tetragonal Al$_{12}$Mo$_{2}$NbTi (space group I4/mmm), neutral Mo$_\text{Al}$ (next to 8 Al, 2 Nb and 2 Ti), 32-atom cell, chemical potentials of the pure elements by HSE (remark: doubtful: it includes the strain energy of another functional's geometry) => defect formation enthalpy ΔH$_{f}$ 1.64 eV